r2SCAN+rVV10 predicts that La-P co-doped m-Hf0.5Zr0.5O2 (P21/c), 3.12 cat% La and 3.12 cat% P (fully relaxed, single Hf15Zr15LaPO64 SQS) has an effective coordination number of La of 6.6, a mean bond length of La of 2.353 Å, an effective coordination number of Hf of 6.6, a mean bond length of Hf of 2.124 Å, an effective coordination number of Zr of 6.5 and a mean bond length of Zr of 2.135 Å.
HSE06 on r2SCAN geometries predicts that an H atom (neighbours Zn at 1.62 Å (which has 3 O), Zn at 1.77 Å (4 O); nearest O at 2.56 and 2.58 Å) at an O vacancy with one H 2.6 Å away (charge -1; as H on metal; the missing O was bonded to 2 In and 2 Zn; the metals nearest to the vacant site are In at 1.6 Å, In at 2.0 Å, Zn at 2.2 Å, Zn at 2.3 Å and Ga at 3.4 Å) in InGaZnO4 (amorphous, low density, 5.24 g/cm³) (remark: such values missed their lab check, which had only other elements; a learned potential made the glass; metals trap two of the electrons, and in HSE06 such forms are almost never as stable as charge +1) has a quadrupole coupling C_Q of ²H of 0.048 MHz and a field-gradient asymmetry η of 0.68.